DFT results

r²SCAN gives a Zn atom (neighbours O at 1.93, 1.96, 2.16 and 2.18 Å; H at 1.64 Å; nearest metal Zn at 2.83 Å; 1.64 Å from the defect) at interstitial H (charge 0; as H on metal; nearest metals Zn at 1.6 Å, Zn at 1.8 Å, In at 2.7 Å, Zn at 2.9 Å and Zn at 2.9 Å) in indium zinc oxide (amorphous, 1 In per 5 Zn) (remark: a learned potential made the glass; the structure isn't a minimum in HSE06; this form is never the stable one in HSE06) a l = 0 component of the spin population in the atom's PAW augmentation sphere of -0.001 electrons, a p-electron spin moment of the atom within its PAW sphere of 0.003 electrons and a d-projected spin population within the atomic PAW sphere of 0.068 electrons. LAK on r²SCAN geometries predicts that an O atom (neighbours Ga at 1.87 Å (which has 3 O), Ga at 1.89 Å (4 O), Ga at 1.91 Å (4 O); 3.02 Å from the defect) at an O vacancy (charge +1; the missing O was bonded to 1 In and 2 Ga; nearest metals Ga at 1.7 Å, In at 2.1 Å, Ga at 2.6 Å, Ga at 2.6 Å and Ga at 3.4 Å) in amorphous InGaZnO_x (In/Ga/Zn molar ratio 2/3/1) (remark: a learned potential made the glass; this form is never the stable one in HSE06) has a l = 0 component of the spin population in the atom's PAW augmentation sphere of 0.006 electrons and a p-electron spin moment of the atom within its PAW sphere of 0.035 electrons. r²SCAN predicts that an O atom (neighbours Ga at 1.87 Å (which has 3 O), Zn at 2.07 Å (5 O), In at 2.12 Å (6 O), In at 2.31 Å (6 O); 3.12 Å from the defect) at an O vacancy (charge +1; the missing O was bonded to 1 In, 1 Ga and 1 Zn; nearest metals Ga at 1.9 Å, Zn at 2.3 Å, In at 2.6 Å, Zn at 3.0 Å and In at 3.5 Å) in amorphous InGaZnO_x (In/Ga/Zn molar ratio 4/2/3) (remark: a learned potential made the glass; it may ionize in a larger cell; this form is never the stable one in HSE06) has a l = 0 component of the spin population in the atom's PAW augmentation sphere of 0.005 electrons and a p-electron spin moment of the atom within its PAW sphere of 0.046 electrons. LAK on r²SCAN geometries gives an O atom (neighbours Zn at 1.91 Å (which has 3 O), In at 2.07 Å (5 O), In at 2.15 Å (3 O); 2.88 Å from the defect) at an O vacancy holding one H (charge 0; as H on metal; the missing O was bonded to 2 In, 1 Ga and 1 Zn; nearest metals Zn at 2.0 Å, Ga at 2.2 Å, In at 2.6 Å, In at 2.9 Å and Ga at 3.2 Å) in a-InGaZnO₄ at a low density of 4.75 g/cm³ (remark: a learned potential made the glass; this form is never the stable one in HSE06) a l = 0 component of the spin population in the atom's PAW augmentation sphere of 0.014 electrons and a p-electron spin moment of the atom within its PAW sphere of 0.051 electrons. HSE06 on r²SCAN geometries predicts that an H atom (neighbours Zn at 1.70 Å (which has 3 O), Zn at 1.71 Å (3 O); nearest O at 2.73 and 2.79 Å) at an O vacancy holding one H (charge 0; as H on metal; the missing O was bonded to 4 Zn; nearest metals Zn at 2.0 Å, Zn at 2.0 Å, Zn at 2.0 Å, Zn at 2.2 Å and Zn at 3.2 Å) in amorphous In-Ga-Zn oxide (In:Ga:Zn = 1:3:6) (remark: a learned potential made the glass; it may ionize in a larger cell; this form is never the stable one in HSE06) has a l = 0 component of the spin population in the atom's PAW augmentation sphere of 0.026 electrons. r²SCAN gives a Ga atom (neighbours O at 1.83, 1.86, 1.86 and 1.87 Å; nearest metal Ga at 3.05 Å; 4.07 Å from the defect) at an O vacancy (charge +1; the missing O was bonded to 3 Ga; nearest metals Ga at 1.7 Å, Ga at 1.9 Å, Ga at 2.4 Å, Ga at 3.3 Å and Ga at 3.6 Å) in non-crystalline Ga₂O₃ (remark: a learned potential made the glass; this form is never the stable one in HSE06) a l = 0 component of the spin population in the atom's PAW augmentation sphere of 0.005 electrons, a p-electron spin moment of the atom within its PAW sphere of 0.004 electrons and a d-projected spin population within the atomic PAW sphere of 0.001 electrons. HSE06 on r²SCAN geometries gives an O atom (neighbours Ga at 1.98 Å (which has 4 O), Zn at 2.02 Å (3 O), In at 2.17 Å (5 O), In at 2.25 Å (6 O); 2.52 Å from the defect) at an O vacancy (charge +1; the missing O was bonded to 2 In and 2 Zn; nearest metals Zn at 1.9 Å, Zn at 2.0 Å, In at 2.4 Å, In at 2.5 Å and Ga at 3.3 Å) in amorphous InGaZnO_x (In/Ga/Zn molar ratio 2/1/1) (remark: a learned potential made the glass; it may ionize in a larger cell; this form is never the stable one in HSE06) a l = 0 component of the spin population in the atom's PAW augmentation sphere of 0.010 electrons and a p-electron spin moment of the atom within its PAW sphere of 0.029 electrons. LAK on r²SCAN geometries gives a Zn atom (neighbours O at 1.96, 1.98, 2.01 and 2.07 Å; nearest metal In at 2.89 Å; 4.21 Å from the defect) at an O vacancy (charge +1; the missing O was bonded to 3 Ga; nearest metals Ga at 1.8 Å, Ga at 1.9 Å, Ga at 2.1 Å, Zn at 2.7 Å and Ga at 3.6 Å) in amorphous InGaZnO_x (In/Ga/Zn molar ratio 1/2/1) (remark: a learned potential made the glass; this form is never the stable one in HSE06) a l = 0 component of the spin population in the atom's PAW augmentation sphere of 0.003 electrons, a p-electron spin moment of the atom within its PAW sphere of 0.003 electrons and a d-projected spin population within the atomic PAW sphere of 0.002 electrons. r²SCAN gives an H atom (neighbours Zn at 1.66 Å (which has 3 O), In at 2.18 Å (5 O); nearest O at 2.35 and 2.47 Å) with the most spin in its sphere at interstitial H (charge 0; as H on metal; nearest metals Zn at 1.7 Å, In at 2.2 Å, Zn at 2.3 Å, Zn at 2.7 Å and In at 3.2 Å) in indium zinc oxide (amorphous, 1 In per 2 Zn) (remark: a learned potential made the glass; the structure isn't a minimum in HSE06; this form is never the stable one in HSE06) a l = 0 component of the spin population in the atom's PAW augmentation sphere of 0.197 electrons. LAK on r²SCAN geometries predicts that a Ga atom (neighbours O at 1.80, 1.84, 1.89 and 1.91 Å; nearest metal Ga at 2.88 Å; 3.98 Å from the defect) at interstitial H (charge 0; as H on metal; nearest metals Zn at 1.9 Å, Ga at 1.9 Å, Ga at 2.2 Å, Ga at 2.9 Å and Zn at 2.9 Å) in gallium zinc oxide (amorphous, 5 Ga per 1 Zn) (remark: a learned potential made the glass; this form is never the stable one in HSE06) has a l = 0 component of the spin population in the atom's PAW augmentation sphere of 0.002 electrons, a p-electron spin moment of the atom within its PAW sphere of 0.005 electrons and a d-projected spin population within the atomic PAW sphere of 0.003 electrons. LAK on r²SCAN geometries predicts that an In atom (neighbours O at 2.13, 2.16, 2.16 and 2.26 Å; H at 2.32 Å; nearest metal In at 3.20 Å; 2.0 Å from the defect) at an O vacancy holding one H (charge 0; as H on metal; the missing O was bonded to 3 In; nearest metals In at 2.0 Å, In at 2.3 Å, In at 2.5 Å, In at 3.0 Å and In at 3.5 Å) in amorphous InGaZnO_x (In/Ga/Zn molar ratio 3/2/1) (remark: a learned potential made the glass; it may ionize in a larger cell; this form is never the stable one in HSE06) has a l = 0 component of the spin population in the atom's PAW augmentation sphere of 0.054 electrons, a p-electron spin moment of the atom within its PAW sphere of 0.031 electrons and a d-projected spin population within the atomic PAW sphere of 0.004 electrons. r²SCAN predicts that a Ga atom (neighbours O at 1.80, 1.85 and 1.87 Å; nearest metal Ga at 2.90 Å; 1.66 Å from the defect) at an O vacancy (charge +1; the missing O was bonded to 3 Ga; nearest metals Ga at 1.7 Å, Ga at 1.9 Å, Ga at 2.2 Å, Ga at 3.4 Å and Ga at 3.5 Å) in indium gallium oxide (amorphous, 1 In per 5 Ga) (remark: a learned potential made the glass; this form is never the stable one in HSE06) has a l = 0 component of the spin population in the atom's PAW augmentation sphere of 0.050 electrons, a p-electron spin moment of the atom within its PAW sphere of 0.070 electrons and a d-projected spin population within the atomic PAW sphere of 0.015 electrons. HSE06 on r²SCAN geometries gives a Zn atom (neighbours O at 2.01, 2.06 and 2.11 Å; nearest metal Zn at 2.92 Å; 2.1 Å from the defect) with the most spin in its sphere at an O vacancy (charge +1; the missing O was bonded to 4 Zn; nearest metals Zn at 1.8 Å, Zn at 2.1 Å, Zn at 2.3 Å, Zn at 2.5 Å and Zn at 3.4 Å) in gallium zinc oxide (amorphous, 1 Ga per 5 Zn) (remark: a learned potential made the glass; this form is never the stable one in HSE06) a l = 0 component of the spin population in the atom's PAW augmentation sphere of 0.072 electrons, a p-electron spin moment of the atom within its PAW sphere of 0.041 electrons and a d-projected spin population within the atomic PAW sphere of 0.007 electrons. r²SCAN predicts that a Zn atom (neighbours O at 1.91, 1.98 and 2.06 Å; nearest metal Zn at 2.86 Å; 1.83 Å from the defect) with the most spin in its sphere at an O vacancy (charge +1; the missing O was bonded to 4 Zn; nearest metals Zn at 1.8 Å, Zn at 1.9 Å, Zn at 2.0 Å, Zn at 2.3 Å and Ga at 3.5 Å) in amorphous In-Ga-Zn oxide (In:Ga:Zn = 1:1:4) (remark: a learned potential made the glass; this form is never the stable one in HSE06) has a l = 0 component of the spin population in the atom's PAW augmentation sphere of 0.049 electrons, a p-electron spin moment of the atom within its PAW sphere of 0.054 electrons and a d-projected spin population within the atomic PAW sphere of 0.002 electrons. r²SCAN gives an O atom (neighbours Ga at 1.86 Å (which has 4 O), Zn at 1.96 Å (4 O), Zn at 1.97 Å (4 O), Zn at 2.49 Å (5 O); 2.42 Å from the defect) at an O vacancy (charge +1; the missing O was bonded to 2 Ga and 1 Zn; nearest metals Zn at 1.8 Å, Ga at 1.9 Å, Ga at 2.3 Å, Zn at 2.8 Å and Ga at 3.4 Å) in gallium zinc oxide (amorphous, 1 Ga per 2 Zn) (remark: a learned potential made the glass; it may ionize in a larger cell; this form is never the stable one in HSE06) a l = 0 component of the spin population in the atom's PAW augmentation sphere of 0.011 electrons and a p-electron spin moment of the atom within its PAW sphere of 0.081 electrons. LAK on r²SCAN geometries predicts that an O atom (neighbours Zn at 1.97 Å (which has 3 O), Zn at 1.99 Å (4 O), Zn at 2.00 Å (4 O), In at 2.34 Å (5 O); 2.97 Å from the defect) at an O vacancy (charge +1; the missing O was bonded to 1 In and 2 Zn; nearest metals Zn at 1.7 Å, Zn at 1.9 Å, In at 2.1 Å, Zn at 3.4 Å and Zn at 3.5 Å) in amorphous In-Zn oxide (In:Zn = 1:1) (remark: a learned potential made the glass; this form is never the stable one in HSE06) has a l = 0 component of the spin population in the atom's PAW augmentation sphere of 0.002 electrons and a p-electron spin moment of the atom within its PAW sphere of 0.046 electrons.